DFT results

| Compound | Space group | Case | Functional | Remark | Result |
|---|---|---|---|---|---|
| Rb7Li5Cd3Mn2Fe2Se14 | C2 | - | r2SCAN+rVV10 | - | mass density 4.38 g/cm³; formation energy with respect to competing phases 11 meV atom⁻¹ |
| Au5Ge2As3 | P-1 | - | r2SCAN+rVV10 | - | net spin moment 0.00 μB per atom |
| Yb2CuGe4O12 | P-1 | - | r2SCAN+U | - | calculated energy gap 0.92 eV |
| Ca2SBr2 | P-3m1 | - | diffusion Monte Carlo on cohesion (with LDA's fixed nodes, against r2SCAN+rVV10) | - | cohesive energy correction ΔE_coh from diffusion quantum Monte Carlo -0.16 eV/atom |
| ZrP2O5F4 | P21/m | (001) surface | r2SCAN+rVV10 | - | surface formation energy 0.10 J/m^2 |
| cobalt gallium germanide CoGaGe2 | P4/nmm | - | r2SCAN | - | mass density 7.22 g/cm³; formation energy with respect to competing phases 105 meV atom⁻¹; atomization energy per atom 3.83 eV/atom; DOS(EF) 0.49 per eV per atom |
| MnWO4(SeO3) | P-3 | - | HSE06+D3 | the magnetic order is undecided | net spin moment 0.30 μB per atom |
| barium zinc iron fluoride BaZnFeF7 | P2_1/c | - | r2SCAN+U | - | spin polarisation of the current along its most favourable direction 0.00 %; maximum altermagnetic splitting ΔE_max 0.00 eV; mean altermagnetic band splitting 0.000 eV; energy gain of the most stable altermagnetic configuration over the lowest non-altermagnetic one -0.6 meV per magnetic atom |
| manganese palladium germanide MnPdGe2 | Pmn2_1 | - | r2SCAN | - | formation energy per atom -0.25 eV/atom |
| Hf-Fe-Al compound Hf2FeAl3 | P6_3/mmc | - | r2SCAN | - | atomic volume 16.4 Å^3/atom |
| beryllium tungsten nitride BeWN2 | Pnnm | - | r2SCAN | - | formation energy per atom -0.90 eV/atom |
| Ta2NO7 | P-1 | - | r2SCAN+rVV10 | - | atomic volume 12.3 Å^3/atom |